With HISS+SOC, we obtain for LaCu2InO4 (P-3m1) (+3% biaxial strain in the (0001) plane, other dimensions held) a theoretical lowest direct bandgap of 2.804 eV, an E_strained − E_unstrained of 20.77 meV atom⁻¹ and a mean in-plane stress (negative in compression) of 6.604 GPa. Calculations on ZnSe ([110], [001] shear strain component = +1.8%) with HSE06 hybrid DFT yield a theoretical lowest direct bandgap of 2.378 eV. Experiment gives unstrained ZnSe (zincblende, F-43m) a band gap of 2.67 eV. Calculations on cubic Na3Sb (Fm-3m) (+1.5% biaxial strain in the (001) plane) with HSE06 hybrid DFT yield a theoretical lowest direct bandgap of 1.068 eV. In experiments on unstrained Na3Sb (α, P63/mmc), the band gap is 1.1 eV. Calculations on ScSeF (P6_3/mmc) (at the lattice parameters of YSeF) with HSE06 hybrid DFT yield a theoretical lowest direct bandgap of 2.171 eV.